DFT results

We ran r²SCAN on B at the coincidence interface of Ru(0001) with Al-terminated α-Al2O3(0001) (substituting for Ru 2.6 Å from the interface plane, one solute atom per 0.76 nm², matched at 3:1 surface cells, rotated by 30°, Al2O3 strained by -1.6% and -1.6%) (remark: not checked against measurements; an idealized interface, with no sites tried inside the Al2O3; the cell's two interfaces act on each other across the thin layer; a lower structure may exist) and found that its ΔE_seg from a bulk Ru interstitial site (negative = attractive) is 0.79 eV.

When a substitutional Cu dopant (CuSi) in diamond cubic Si (charge +1, spin 1, about C3v symmetry, nucleus: Si with 4 Si at 2.36 Å, 7.7 Å from the atom with the most spin, mean of 6 alike) is calculated with r²SCAN on HSE06 geometries (remark: the ground state is unsure), the Voronoi spin population of the atom is 0.013 electrons.

We ran harmonic transition-state theory on rev-vdW-DF2 on the surface reaction MoO2(C2H4)I_ads → MoO2I_ads + C2H4_ads over Mo(110) (remark: this method missed its lab check on barriers) and found that its 200 °C forward rate constant, log10(k/s⁻¹) is 5.9, its 300 °C forward rate constant, log10(k/s⁻¹) is 7.2 and its 400 °C forward rate constant, log10(k/s⁻¹) is 8.1.

When Li on Ga's site next to interstitial H in wurtzite GaN (P63mc) (net spin 1 μB at charge 0 and 0 μB at charge -1) is calculated with r²SCAN (remark: from an extrapolated curve; such values missed their lab check), the E_rel (q = 0, from the q = -1 geometry) is 0.19 eV and the Huang–Rhys factor for lattice relaxation after the charge-state change -1 → 0, evaluated in charge state 0 is 3.2.

We ran PBE0-D3(BJ)//ωB97X-D3(BJ) on the product complex of the gas-phase reaction CoCp(CO)2 + Si(NH2)4 → Co(NHSi(NH2)3)(CO)2 + CpH (singlet; second reactant: a molecular model of an amino group; surface modeled: silicon nitride) (remark: not checked against measurements) and found that its enthalpy relative to the separated reactants at 298 K is 78.1 kJ/mol.

We ran r²SCAN on Mn replacing Cu at the (112)[1-10] STGB in θ-CuAl2 (substitutional at the most open Cu site, one solute per 0.83 nm²) (remark: not checked against measurements) and found that its bulk-to-segregation-site energy difference for the solute, substitutional in bulk CuAl2 as reference (negative = exothermic segregation) is -0.28 eV.

We ran HSE06 on r²SCAN geometries on an H atom (neighbours Zn at 1.64 Å (which has 3 O), Zn at 1.78 Å (3 O), Zn at 1.95 Å (3 O); nearest O at 2.68 and 2.78 Å) at interstitial H (charge -1; as H on metal; nearest metals Zn at 1.6 Å, Zn at 1.8 Å, Zn at 1.9 Å, Zn at 3.3 Å and Zn at 3.4 Å) in amorphous gallium zinc oxide with an atomic Ga:Zn ratio of 1:5 (remark: such values missed their lab check, which had only other elements; a learned potential made the glass; usually not the lowest form at this charge) and found that its ²H C_Q is 0.060 MHz and its ηQ is 0.45.

We ran r²SCAN+rVV10 on an iridium film strained to the in-plane lattice constant of monolayer WSe2 and found that its pseudomorphic strain of the layer relative to its own face-centred cubic (111) plane (positive when stretched) is 21.7 %.

We ran RPBE ΔSCF on r²SCAN+rVV10 geometries on a C atom (in C3H2CoNO4; bonded to O and Co; one of 3 alike) of reacted Co(CO)3(NO) (turned into C3HCoNO4 (with H from the slab, on H and Ru)) on Ru(0001) surface with a monolayer of hydrogen adsorbed at fcc hollow sites (at a coverage of 0.99/nm²) (remark: its lab check passed, but had no case like this; other products may be lower) and found that its BE(C 1s) relative to the Fermi edge with single-line experimental calibration is 286.25 eV.

We ran PBE0-D3(BJ)/SMD//B3LYP-D4 on H3PO4-assisted hydrolysis of the Si–N bond in the silicon nitride cluster model Si(NH2)F2-N(SiH3)2 in aqueous solution (associative alternative to the lowest reaction path identified, at 1 M etchant with 3 more explicit waters) (remark: this method missed its lab check; ωB97M-V's Si-N barriers are far below those from measured etch rates) and found that its Gibbs free energy barrier at 25 °C (largest rise from the reactants or any preceding minimum) is 54.4 kJ/mol.

We ran scalar-relativistic MP2 on an isolated pair of neutral Rb and Te atoms (lowest electronic state found, relative to the separate atoms) (remark: not checked against measurements) and found that its interaction energy at a separation of 0.4 Å is 5345.5 eV, its interaction energy at a separation of 0.45 Å is 3795.1 eV, its interaction energy at a separation of 0.5 Å is 2790.0 eV, its interaction energy at a separation of 0.6 Å is 1620.9 eV, its interaction energy at a separation of 0.7 Å is 979.2 eV and its interaction energy at a separation of 0.8 Å is 595.0 eV.

When a Sb dopant on a Si site (SbSi) in α-quartz SiO2 (P3_221) (charge -1, atom: O with 1 Si at 1.59 Å and 1 Sb at 1.98 Å, 2.0 Å from the defect) is calculated with PBEsol ΔSCF on r²SCAN geometries (remark: such values missed their lab check), the O 1s XPS chemical shift relative to the defect-free host is -2.30 eV.

We ran PW6B95-D3(BJ)//ωB97X-D3(BJ) on the gas-phase protolysis Si(CH3)3(N(CH3)2) + CH3OH → Si(CH3)2(N(CH3)2)(OCH3) + CH4 and found that its enthalpy change of the reaction at 298 K is -122.5 kJ/mol.

When Ca2Cu2Ga intermetallic (Immm) (lattice constants ordered as a < b < c) is calculated with r²SCAN, the unit-cell edge length a is 4.271 Å, the lattice constant b is 5.346 Å and the unit-cell edge length c is 8.978 Å.

When the reaction Mo(CO)6 → Mo(CO)5* + CO at a full inhibitor layer of benzotriazole (bound by benzotriazole + OH* → C6H4N3* + H2O; 3.6 per nm²) on amorphous Al2O3 with 7.2 OH/nm² (1.11 nm² supercell, gas pressure 10 Pa) is calculated with transition-state theory on ωB97M-V//r²SCAN+rVV10 (remark: not checked against measurements; from a constrained structure, not a true saddle; one patch of a glass that a learned potential made; the slab has a lower form; with estimated vibrations), the common logarithm of the forward reaction rate coefficient (per second, from the adsorbed state) at 250 °C is -43.6.

When Ge-doped antipolar orthorhombic Pbca Hf0.5Zr0.5O2 with 6.25% of the cation sites occupied by Ge (polar-phase (001) in-plane lattice, ε∥ = -1%, this phase in its lowest-energy epitaxial orientation, single quasirandom Hf15Zr15Ge2O64 supercell) is calculated with r²SCAN (remark: not checked against measurements), the energy relative to the polar o-phase (Pca2_1) film is 10.6 meV per formula unit.

We ran binary-encounter-Bethe (BEB) theory on Hartree-Fock orbitals with an ωB97M-V threshold on gaseous NiMe2 (name: dimethylnickel) (remark: not checked against measurements; its ionization threshold is unsure; Hartree-Fock's electronic state may differ from DFT's; a ground state's spin is unsure) and found that its maximum total electron-impact ionization cross section is 9.32 Å² and its electron energy at the ionization cross section maximum is 76 eV.

We ran rev-vdW-DF2//r²SCAN+rVV10 on the reaction Hf(NMe2)4 → C8H23HfN4* + H* (by C-H scission; Hf(NMe2)4 = tetrakis(dimethylamido)hafnium) at a full inhibitor layer of (diethylamino)trimethylsilane (bound by SiMe3(NEt2) → SiC7H18N* + ½ H2; 2.0 per nm²) on clean W(110) (slab cell with a surface area of 1.48 nm²) (remark: not checked against measurements; an unconfirmed saddle; the inhibitors move aside, over an unknown barrier) and found that its ΔETS (vs. separated reactants) is 0.82 eV and its shift of the transition-state energy by the inhibitor, inhibited less uninhibited surface, each at its best site is 3.86 eV.

When the gas-phase dissociative ionization e⁻ + Ta(NtBu)(OH)3 → Ta(NtBu)(OH)2 + OH⁺ + 2 e⁻ is calculated with PBE0-D3(BJ)//ωB97X-D3(BJ) (remark: not checked against measurements), the reaction threshold energy from thermochemistry at 0 K is 18.28 eV.

When the (10-13)[1-210] symmetric tilt grain boundary in AlB2-type TiB2 is calculated with r²SCAN + Landauer transport (remark: this method missed its lab check on pure metals' clean boundaries), the AR_↑ is 8.55 fΩ m² and the AR_↓ is 8.22 fΩ m².

We ran r²SCAN on an O atom (neighbours Zn at 2.01 Å (which has 3 O), In at 2.07 Å (5 O), In at 2.08 Å (5 O); 3.13 Å from the defect) at an O vacancy holding one H (charge -1; as H on metal; the missing O was bonded to 1 Ga and 3 Zn; nearest metals Ga at 1.7 Å, Zn at 2.0 Å, Zn at 2.7 Å, Zn at 3.1 Å and Zn at 3.2 Å) in amorphous In-Ga-Zn oxide (In:Ga:Zn = 1:3:6) (remark: such values missed their lab check; a learned potential made the glass; it may ionize in a larger cell; metals trap two of the electrons, and in HSE06 such forms are almost never as stable as charge +1) and found that its nuclear quadrupole coupling constant C_Q of ¹⁷O is 5.38 MHz and its ηQ is 0.56.

We ran r²SCAN on interstitial Pd (Pd(i)) in PdSi (palladium silicide) (Pnma) (remark: not checked against measurements) and found that its effective energy of formation of the defect at 300 °C, stoichiometric crystal is 2.09 eV.

We ran ωB97X-D3(BJ) on gaseous In(NMe3)⁺ (singlet, cation of: (trimethylamine)indium) and found that its Hirshfeld partial charge on indium is 0.62 e and its Hirshfeld charge on the trimethylamine ligand is 0.37 e.

We ran rev-vdW-DF2 on an adlayer of atomic N on N-terminated ε-TaN(10-11) (lateral cell area: 1.12 nm²) (remark: the surface itself rearranges; at best metastable in rev-vdW-DF2; a forced packing, past saturation; may be far too high, as forms that rebuild the surface were set aside) and found that its work function Φ at 12.5 nm⁻² is 5.99 eV and its mean atoms-in-molecules (Bader) net charge per adsorbate at 12.5 per square nanometre is -0.75 e.